Calculated properties

We ran r2SCAN+rVV10 on a hexagonal ZnO (11-20)/orthorhombic InVO4 (011) stack and found that its work of separation is 0.96 J/m², its shortest distance across is 2.00 Å and its interface dipole is -0.75 eV. When a cubic LaS (100)/SiC (110) (F-43m) Schottky contact is calculated with r2SCAN+rVV10 with HSE06 band edges (remark: this method failed a lab check: a barrier's change between two metals on one substrate), the electron barrier is 0.67 eV and the hole barrier is 1.56 eV. When a trigonal HfSe2 (0001)/cubic CdTe (110) stack is calculated with r2SCAN+rVV10, the work of separation is 0.19 J/m², the shortest distance across is 3.64 Å and the interface dipole is 0.05 eV. When RuGa/In2AsP (001) is calculated with r²SCAN, the interface energy is 0.57 J/m².